r2SCAN+rVV10 run on PtY2Te (R-3m) finished: optical absorption per unit volume of a small spherical particle in water between 400 and 700 nm = 15 μm²/μm³, optical absorption per unit volume of a small spherical particle in water between 700 and 1350 nm = 10 μm²/μm³
DFT (r2SCAN) run on WAs2 (Cmc21) finished: optical absorption per unit volume of a small spherical particle in water between 400 and 700 nm = 8.0 μm²/μm³, optical absorption per unit volume of a small spherical particle in water between 700 and 1350 nm = 3.2 μm²/μm³
DFT (r2SCAN) run on ZnAuZr4 (P4/mmm) finished: optical absorption per unit volume of a small spherical particle in water between 400 and 700 nm = 13 μm²/μm³, optical absorption per unit volume of a small spherical particle in water between 700 and 1350 nm = 4.4 μm²/μm³
DFT (r2SCAN) run on Ga12PdLu4 (Im-3m) finished: optical absorption per unit volume of a small spherical particle in water between 400 and 700 nm = 11 μm²/μm³, optical absorption per unit volume of a small spherical particle in water between 700 and 1350 nm = 3.3 μm²/μm³
DFT (r2SCAN) run on Pd12Mg3Sc (P4/mmm) finished: optical absorption per unit volume of a small spherical particle in water between 400 and 700 nm = 16 μm²/μm³, optical absorption per unit volume of a small spherical particle in water between 700 and 1350 nm = 6.6 μm²/μm³
DFT (r2SCAN) run on Ca5Mg4Zn (P4/mmm) finished: optical absorption per unit volume of a small spherical particle in water between 400 and 700 nm = 34 μm²/μm³, optical absorption per unit volume of a small spherical particle in water between 700 and 1350 nm = 7.7 μm²/μm³
DFT (r2SCAN) run on Y2AgO4 (I4/mmm) finished: optical absorption per unit volume of a small spherical particle in water between 400 and 700 nm = 3.4 μm²/μm³, optical absorption per unit volume of a small spherical particle in water between 700 and 1350 nm = 33 μm²/μm³
DFT (r2SCAN) run on FeTiZr (Imma) finished: optical absorption per unit volume of a small spherical particle in water between 400 and 700 nm = 14 μm²/μm³, optical absorption per unit volume of a small spherical particle in water between 700 and 1350 nm = 4.0 μm²/μm³
DFT (r2SCAN) run on ZnMnLa2C (P4/mmm) finished: optical absorption per unit volume of a small spherical particle in water between 400 and 700 nm = 22 μm²/μm³, optical absorption per unit volume of a small spherical particle in water between 700 and 1350 nm = 6.2 μm²/μm³
DFT (r2SCAN) run on Ga2ZnFeSr (P4/mmm) finished: optical absorption per unit volume of a small spherical particle in water between 400 and 700 nm = 12 μm²/μm³, optical absorption per unit volume of a small spherical particle in water between 700 and 1350 nm = 3.3 μm²/μm³
DFT (r2SCAN) run on GaAuLa4O (Cmcm) finished: optical absorption per unit volume of a small spherical particle in water between 400 and 700 nm = 22 μm²/μm³, optical absorption per unit volume of a small spherical particle in water between 700 and 1350 nm = 5.2 μm²/μm³
DFT (r2SCAN) run on In2Cu2Pt4B (I4/mmm) finished: optical absorption per unit volume of a small spherical particle in water between 400 and 700 nm = 18 μm²/μm³, optical absorption per unit volume of a small spherical particle in water between 700 and 1350 nm = 7.4 μm²/μm³